Computed values

| Crystal | Symmetry | Method | Calculated VBM–CBM gap [eV] |
|---|---|---|---|
| ZrRb$_{2}$H$_{6}$ | #40 | HSE06 | 4.05 |
| VSrRbBr$_{6}$ | #163 | HSE06 | 2.80 |
| Y2O2Te | I4/mmm | HSE06 | 1.65 |
| BiTl$_{2}$Cs | #59 | HSE06 | 0.00 |
| (C10H10N2I)(PF6) | C2/m | HSE06 | 4.67 |
| AlLaF$_{6}$ | #166 | HSE06 | 8.68 |
| MoBaF$_{6}$ | #2 | HSE06 | 2.24 |
| ScY$_{2}$SbO$_{7}$ | #74 | HSE06 | 4.74 |